Simulation summary

r2SCAN+rVV10 predicts that cubic CdTe(110)/cubic NaCl(100) has a work of separation per unit area of 0.167 J m⁻², a closest atomic contact across the interface of 3.25 Å and a dipole potential step across the interface of 0.102 eV.
r2SCAN+rVV10 gives Cr(110) on top of CaZrO3(001) (remark: this method failed a lab check: a work of adhesion's change between two substrates) an interface separation energy of 2.00 J m⁻², a work of adhesion (limited to the metal's work of cohesion) of 2.00 J m⁻² and a wetting angle of 111 deg.
r2SCAN+rVV10 predicts that P63/mmc Pt2B(0001) on Fddd TiSi2(111) has a work of separation per unit area of 3.38 J m⁻², a closest atomic contact across the interface of 2.27 Å and a junction contact potential of 0.838 eV.
r2SCAN+rVV10 predicts that cubic RbF(100)/cubic Sc2O3(110) has a work of separation per unit area of 0.819 J m⁻², a closest atomic contact across the interface of 2.08 Å and a dipole potential step across the interface of -2.28 eV.
r2SCAN+rVV10 gives cubic CoAl(110)/rock-salt TbAs(100) a work of separation per unit area of 1.99 J m⁻², a closest atomic contact across the interface of 2.41 Å and a junction contact potential of 1.03 eV.
r2SCAN+rVV10 gives rhombohedral RbHoS2(11-20)/orthorhombic GeSe(100), fit 2 a work of separation per unit area of 0.432 J m⁻², a closest atomic contact across the interface of 2.43 Å and a dipole potential step across the interface of -0.957 eV.
r2SCAN+rVV10 gives Ccce AuSn4(010) on I4/mmm NbPd3(101) a work of separation per unit area of 3.01 J m⁻², a closest atomic contact across the interface of 2.73 Å and a junction contact potential of -0.430 eV.
r2SCAN+rVV10 predicts that trigonal ThCu2P2(0001)/monoclinic HfS3(001) has a work of separation per unit area of 0.539 J m⁻², a closest atomic contact across the interface of 2.46 Å and a dipole potential step across the interface of 0.164 eV.
r2SCAN+rVV10 gives orthorhombic CoB(210)/fcc Cu(100), fit 3 a work of separation per unit area of 3.39 J m⁻², a closest atomic contact across the interface of 2.00 Å and a junction contact potential of 0.849 eV.
r2SCAN+rVV10 predicts that WC-type MoP(10-11)/wurtz-stannite Cu2CdSiSe4(110) (remark: this method failed a lab check: work of separation) has a work of separation per unit area of 1.42 J m⁻².
r2SCAN+rVV10 predicts that tetragonal Sn(110)/α-Ga(111) has a work of separation per unit area of 1.30 J m⁻², a closest atomic contact across the interface of 2.81 Å and a junction contact potential of 0.276 eV.
r2SCAN+rVV10 predicts that hexagonal InGaO3(0001)/trigonal Pd3P2S8(0001) has a work of separation per unit area of 0.473 J m⁻², a closest atomic contact across the interface of 2.58 Å and a dipole potential step across the interface of 0.621 eV.
r2SCAN+rVV10 gives wurtz-stannite Cu2ZnSiS4(110)/rhombohedral Bi2Te3(0001) a work of separation per unit area of 0.261 J m⁻², a closest atomic contact across the interface of 2.88 Å and a dipole potential step across the interface of 0.422 eV.
r2SCAN+rVV10 predicts that fcc Ni(110)/cubic FeNi3(110), fit 3 has a work of separation per unit area of 5.88 J m⁻², a closest atomic contact across the interface of 2.43 Å and a junction contact potential of 0.217 eV.
r2SCAN+rVV10 gives orthorhombic InVO4(010)/trigonal La2O3(0001) a work of separation per unit area of 1.88 J m⁻², a closest atomic contact across the interface of 2.05 Å and a dipole potential step across the interface of 2.61 eV.
r2SCAN+rVV10 gives hexagonal Mg(10-10)/orthorhombic Mo2C(010) a work of separation per unit area of 3.07 J m⁻² and a closest atomic contact across the interface of 2.10 Å.